Simulation summary

* Mg4PtCu (I422, #97), neutral copper vacancy, 48-atom cell: DFT-PBEsol electronic density of states near the Fermi level (within about 0.4 eV) 0.390 states/eV per atom
* CsUCuSe3 (Cmcm, #63), neutral antisite copper on the uranium sublattice, 36-atom cell: DFT (LDA) electronic density of states near the Fermi level (within about 0.4 eV) 0.860 states/eV per atom, spin polarization near the Fermi level 89.64 %, net spin magnetisation per cell 7 Bohr magnetons, largest on-site spin moment 1.696 Bohr magnetons
* HfZr2Ti4N7 (R3m, #160), substitutional oxygen impurity at the nitrogen site (site 4 of 7), 14.3% O: r2SCAN+SOC electronic density of states near the Fermi level (within about 0.4 eV) 0.411 states/eV per atom
* Pt2GaSi (P21/m, #11), neutral interstitial gallium, 32-atom cell: rev-vdW-DF2 electronic density of states near the Fermi level (within about 0.4 eV) 0.224 states/eV per atom
* La2Nb2O5S2 (I4/mmm, #139), neutral niobium vacancy, 33-atom cell: hybrid DFT (HSE06) electronic density of states near the Fermi level (within about 0.4 eV) 0.042 states/eV per atom
* ThOsSi3 (I4mm, #107), substitutional germanium impurity at the silicon site (5-fold site), 16.7% Ge: DFT (r2SCAN) electronic density of states near the Fermi level (within about 0.4 eV) 0.338 states/eV per atom
* CaYPt2 (P4/mmm, #123), neutral antisite calcium on the yttrium sublattice, 32-atom cell: BEEF-vdW electronic density of states near the Fermi level (within about 0.4 eV) 0.411 states/eV per atom
* Sr6ZnIn (C2/m, #12), substitutional yttrium impurity at the strontium site (12-fold site), 1 in 24: hybrid DFT (HSE06) electronic density of states near the Fermi level (within about 0.4 eV) 0.770 states/eV per atom